Calculated properties

At the DFT (LDA) level, ScRh$_4$Ga$_3$ in #166 shows a N(E) within ~0.4 eV of E$_F$ of 0.345 states/eV per atom. According to HISS, MgTiN$_2$ (11$\bar{2}$0) in #166 (t$_{film}$ = 4.5 Å) has a conduction band minimum below the vacuum level of 3.09 eV. At the DFT-PBEsol level, Ba$_2$TiMnSe$_6$ (10$\bar{1}$0) in #164 (t$_{film}$ = 6.0 Å) (remark: not the ground state) shows a calculated E$_g$ of 0.00 eV. At the DFT (r2SCAN) level, As substituting for Te (site 2 of 3) in In4HgTe3 in P2/c (1 in 12) shows a lattice parameter a of 7.614 Å, a b lattice parameter of 8.778 Å, a lattice parameter c of 7.508 Å, a mean dopant–neighbour distance over the 6 closest atoms of 2.893 Å and a lattice volume change on a per-atom basis of -1.458 %.